DFT results

DD-PBE0 on HSE06 geometries run on alpha-Al2O3, Zr on the Al site, spin-1 center in the -1 charge state, symmetry close to C3 finished: net spin on all the Al atoms = 0.10 electrons, net spin on all the O atoms = 0.56 electrons, net spin on all the Zr atoms = 1.34 electrons
r2SCAN on HSE06 geometries run on wurtzite AlN (P63mc), C on Al's site, charge -2, spin 1/2, about Cs symmetry (remark: this charge is never the stable one) finished: net spin on all the Al atoms = 0.09 electrons, net spin on all the C atoms = 0.69 electrons, net spin on all the N atoms = 0.22 electrons